trigonal RuNiCu (space group P3m1, trigonal), neutral vacancy on the Ni sublattice (VNi), simulation box of 27 atoms by r²SCAN → average outward breathing displacement of the defect's nearest neighbours -0.021 angstrom, largest displacement of a host atom 0.040 angstrom
Hf2CoNi6, (001) film, about 12 Å thick (on the ordered crystal's own axes) by r²SCAN → DOS near EF (about ±0.2 eV) 0.929 states/eV per atom, spin polarization P close to the Fermi level -34.37 %, maximum site-projected spin moment 1.356 Bohr magnetons